We ran PBEsol ΔSCF on r2SCAN+rVV10 geometries on a C atom (in C6H16HfN2; bonded to 3 H and N; C-N 1.45 Å) of the adsorbed product of the step O-H* + O-Hf(NEtMe)3* → (O)2Hf(NEtMe)2* + HNEtMe (earlier: Hf(NEtMe)4 binds at O-H and loses NEtMe as HNEtMe) on hydroxylated monoclinic HfO2(-111), with 2.3 terminal OH and 2.3 bridging OH per nm² (coverage 0.76 per nm²) (remark: its lab check passed, but had no case like this; the product may have lower forms) and found that its BE(C 1s) relative to E_vac of the surface prior to adsorption (single-line experimental calibration) is 290.56 eV.
We ran HSE06 on C on O's site in alpha-quartz SiO2 (space group P3221) (charge -1, spin 1/2, about C1 symmetry) and found that its net unpaired spin on all carbon atoms combined is 0.80 electrons, its net unpaired spin on all oxygen atoms combined is 0.11 electrons and its net unpaired spin on all silicon atoms combined is 0.09 electrons.
When gaseous Ge(SMe)4 (name: tetrakis(methanethiolato)germane) is calculated with ωB97M-V//ωB97X-D3(BJ), the S 3p AO contribution to the ionized MO (vertical ionization) is 93 %, the H 1s AO contribution to the ionized MO (vertical ionization) is 5 % and the r.m.s. radius of the orbital that loses an electron on vertical ionisation is 1.8 Å.
When TiO2 (rutile) ((001) film strained 25% of the way to the lattice of SnO2, space group I212121, the ideal rutile cell's axes a ≤ b) is calculated with PBEsol on r2SCAN+rVV10 geometries (remark: this method missed its lab check; its symmetry isn't settled), the a-axis high-frequency permittivity ε_∞ is 7.21, the high-frequency dielectric constant along b is 7.21 and the ε_∞ along c is 8.83.
We ran r2SCAN on a pair made of an O-site vacancy and an O-site vacancy in zinc oxide (ZnO) (spin state with total moment 1 μB for defect charge +3 and 0 μB for defect charge +2) (remark: one charge is never the lowest (negative U); the pair isn't bound at some charges; one charge would lose its carrier to a band; such values missed their lab check) and found that its ħΩ (charge +3, +3/+2 configuration coordinate) is 11 meV, its Franck–Condon relaxation energy in charge state +2 after a vertical transition from charge state +3 is 0.95 eV, its S (q = +2, from the q = +3 geometry) is 44, its ħΩ (charge +2, +3/+2 configuration coordinate) is 18 meV and its spectral width of the emission at T = 0 K (e⁻ capture, initial q = +3) is 0.35 eV.
When ε-HfH2 (space group No. 139) is calculated with r2SCAN+rVV10//rev-vdW-DF2 (remark: not checked against measurements), the formation enthalpy is -0.56 eV atom⁻¹. When it is measured, the formation enthalpy is -133 kJ/mol (298 K).
We ran r2SCAN+rVV10 on tetragonal P42/nmc HfO2 with Y and Ta substituting 6.25% and 6.25% of the cations, respectively (0 GPa, Hf28Y2Ta2O64 quasirandom supercell, single configuration) (remark: this method missed its lab check; the tetragonal cell is distorted, and is tetragonal only on average) and found that its relative energy with respect to the ferroelectric Pca2_1 phase is 56.8 meV per formula unit.
We ran r2SCAN+rVV10 on rescaled rev-vdW-DF2 geometries on Ru in place of one Al atom 2.8 Å below the Al-terminated RuAl(100) surface (remark: the same calculation in rev-vdW-DF2 missed its lab check on pure metals; magnetic, but relaxed without spin; reference state: magnetic, but relaxed without spin) and found that its E_segr from a like site at 5.8 Å depth to this site (negative if exothermic) is 0.11 eV.
We ran ωB97M-V//ωB97X-D3(BJ) on the gas-phase dissociation AsHEt⁺ → AsH⁺ + C2H5 (remark: not checked against measurements) and found that its dissociation energy at 0 K is 3.96 eV.
We ran r2SCAN+rVV10 on a single bromine atom on a suspended single-layer 1H-WS2 membrane with one sulfur atom missing from its upper side (where it lands from below) and found that its height above the sheet's mid-plane is -4.21 Å, its Bader effective charge of Br is -0.29 e, its magnetic moment in the PAW sphere of Br is 0.39 μB, its shortest guest–sheet Br–S distance is 2.63 Å, its maximum displacement of the membrane atoms is 0.09 Å and its total spin moment M_s is 1 μ_B.
We ran PBEsol on HSE06 geometries on a pair made of H in an interstitial position and H in an interstitial position in zircon-type HfSiO4 (charge -1, spin 1/2, about C2 symmetry, nucleus: Si with 4 O at 1.63 to 1.64 Å, 2.22 Å from the atom with the most spin, mean of 2 alike) (remark: this charge is never the stable one; the isotropic part lacks core polarization) and found that its ²⁹Si a_iso is 4.43 MHz and its axial spin-dipolar term b of the ²⁹Si A-tensor (A∥ = a_iso + 2b) is -1.19 MHz.
We ran ωB97M-V//ωB97X-D3(BJ) on vapor-phase Mo(CO)2(N2) splitting into neutral Mo(CO)2 and N2 fragments (remark: not checked against measurements; a ground state's spin is unsure) and found that its bond dissociation energy (BDE) at 0 K is 1.13 eV.
When a Mo atom (bonded to 6 C) of intact adsorbed Mo(CO)6 on Mo(110)-(2×1) with 0.5 ML of O in threefold hollow sites (surface concentration Γ = 0.89 nm⁻²) is calculated with PBEsol ΔSCF on r2SCAN+rVV10 geometries (remark: its lab check passed, but had no case like this; at best metastable, as a reacted form is lower; less sure for a transition metal in a compound), the Mo 3d5/2 core-level binding energy (CLBE, Fermi-level reference, aligned to one measured peak) is 227.88 eV and the Mo 3d5/2 CLS relative to the substrate component is -0.01 eV.
When the reaction H2* → 2 H* on Ru(0001) precovered with 1.9 acac per nm² (1.59 nm² cell, acac: acetylacetonate) is calculated with r2SCAN+rVV10//rev-vdW-DF2 (remark: the same calculation in rev-vdW-DF2 missed its lab check on clean surfaces' barriers), the reverse reaction barrier with respect to separately adsorbed products is 0.96 eV and the transition-state energy relative to the gas-phase reactant is -0.37 eV.
We ran PBEsol on monoclinic (P21/c) ZrO2 with Cr on 12.5% of the cation sites and compensating vacancies on 3.12% of the O sites (stress-free, one quasi-random Zr28Cr4O62 cell) (remark: not checked against measurements) and found that its smallest of the three pseudocubic lattice parameters is 5.075 Å, its second-longest pseudocubic lattice parameter is 5.190 Å and its longest pseudocubic lattice constant is 5.230 Å.
We ran PBEsol on substitutional Pt on the In site in bixbyite In2O3 (space group No. 206) (S6 site of the In sublattice, net charge +1) and found that its interatomic separation r(Pt-O) for the 6 O atoms closest to Pt is 2.03 Å and its Pt–O stretching force constant for the 6 nearest O neighbors is 9.9 eV/Å².
We ran ωB97X-D3(BJ) on gaseous GeCl3(acac)⁺ (doublet, rearranged, cation of: (acetylacetonato)trichlorogermane) and found that its shortest germanium–chlorine distance is 2.070 Å and its shortest germanium–oxygen distance is 1.889 Å.
When the second intermediate in the aqueous cleavage of the Si-N bond of Si(NHSiH3)2F-NHSiH3 (a cluster model of silicon nitride) by F⁻ (3 further explicit waters, etchant at 1 mol/L, associative path; at this point: adduct) is calculated with ωB97M-V/SMD//B3LYP-D4, the WBI(Si–N_leaving) is 0.76, the net atomic charge of the silicon centre from intrinsic atomic orbitals is 1.78 e, the IAO charge on the leaving N is -1.18 e and the Si-O Wiberg bond order (new bond) is 0.69.
We ran CCSD(T)//ωB97X-D3(BJ) on the gas-phase ligand-exchange reaction BCl3 + SiH2Cl2 → BHCl2 + SiHCl3 (remark: not checked against measurements) and found that its activation enthalpy at 298 K relative to the separated reactants on the singlet surface is 99.3 kJ mol⁻¹.
When gaseous Ru(cyclo[C(CH2CH2)CHCHCHCHCH])(CH2CHCHCH2) is calculated with ωB97X-D3(BJ), the μ is 2.38 D.
We ran transition-state theory on r2SCAN+rVV10 (no better than guessing on published processes) on the initial uptake of (2,4-dimethylpentadienyl)(ethylcyclopentadienyl)ruthenium after the inhibitor ethanol (100 Pa; a layer with a one-molecule gap in each cell wherever it stays) on bare TiN(100) substrate compared with an amorphous Si3N4 substrate exposing 4.3 NH2 and 4.3 NH sites per nm² (partial pressure of the precursor: 10 Pa) (remark: this method missed its lab check on sticking probabilities; first steps on ideal surfaces, not a film's selectivity; one patch of a glass that a learned potential made; the limits are for a further step that takes 1 s or no time; the slab has a lower form; this approach missed its lab check on selectivity; uptake on Si3N4 is rough; uptake on TiN(100) is rough) and found that its lower limit of log10 of the uptake rate on TiN(100) over that on Si3N4 at 150 °C is -37.3 and its log10 of the TiN(100)/Si3N4 uptake rate ratio, upper limit, at 150 °C is -29.6.
When gaseous IrF5⁺ (quartet, cation of: iridium pentafluoride) is calculated with B2GP-PLYP-D3(BJ)//ωB97X-D3(BJ) (remark: the doublet is spin-contaminated, so the true gap may differ much), the E_el(doublet) − E_el(quartet) is 0.46 eV.
We ran r2SCAN+rVV10 on single W atom on free-standing monolayer 1H-MoSe2 with a V_MoSe3 vacancy complex (one Mo and three neighbouring Se, cut from the upper face) (deposited from above, final relaxed position, 77 atoms in the periodic sheet) and found that its ε_HOMO relative to E_vac on the atom's side is -5.39 eV and its LUMO energy referenced to vacuum at the atom-bearing face is -4.80 eV.
We ran harmonic transition-state theory on rev-vdW-DF2 on the surface reaction CN* → C* + N* over the Si-terminated (110) plane of Mo5Si3 (remark: this method missed its lab check on barriers) and found that its log10 of the forward rate coefficient in s⁻¹ at 200 °C is -8.2, its log10 of the forward rate coefficient in s⁻¹ at 300 °C is -4.6, its log10 of the forward rate coefficient in s⁻¹ at 400 °C is -2.0 and its log10 of the reverse rate constant in s⁻¹ at 300 °C, per site at unit coverages is -3.2.